Computed values

We ran DFT-LDA on the P<sub>Ge</sub> defect (site 3 of 3) in ordered Sn<sub>0.5</sub>Si<sub>2</sub>Ge<sub>1.5</sub>C (space group Cm) (substituted fraction x = 1/9) (remark: doubtful: it includes the strain energy of another functional's geometry) and found that its energy of substitution is -0.26 eV. When N substituting for O (site 1 of 4) in SnSiO4 (space group P21) (1 in 16) is calculated with r²SCAN (remark: doubtful: it includes the strain energy of another functional's geometry), the energy of substitution is 4.78 eV.